MACE-MPA-0+D3(BJ) (machine-learned potential) gives LaLuNb2O8 (C2) a lowest optical phonon frequency at Γ (imaginary shown as negative) of 103.2 cm⁻¹.
r2SCAN meta-GGA predicts that TaBiBa2O6 (R-3, No. 148) (-0.8% (0001) biaxial strain) (remark: doubtful) has an orientationally averaged effective hole mass (harmonic average) of 0.399 m_e.
DFT (PBEsol) predicts that Al2GaInN4 (I-4, No. 82) (remark: without LO-TO splitting) has an ω_max(Γ) of 704 cm⁻¹.
MACE-MPA-0 (machine-learned potential) predicts that Ti2YLaO6 (P-3m1, No. 164) (remark: without LO-TO splitting) has an ω_max(Γ) of 607 cm⁻¹.
r2SCAN meta-GGA gives L10 FeNi a mean density of states in a window of roughly ±0.2 eV centred on EF of 0.552 states/eV per atom, a mean magnitude of the group velocity on the Fermi surface of 5.473 10⁵ m/s, a spin polarization near the Fermi level of -52.64 % and a maximum local spin moment of 2.840 μ_B. Measurements on Fe0.5Ni0.5 (alloy, Fm-3m) find an ordered moment of 2.54 μB (single crystal, for Fe, 300 K, disordered, neutron scattering).
GW (G₀W₀@PBE) predicts that Ga2InN3 (P3m1, No. 156) has a calculated direct band gap of 1.226 eV.
MACE-MPA-0 (machine-learned potential) gives NbTaN2 (P-6, No. 174) a ΔHf of -1.0 eV atom⁻¹.
HSE03 gives Zn6Sb3As (R-3m, No. 166) a calculated band gap of 0.0 eV.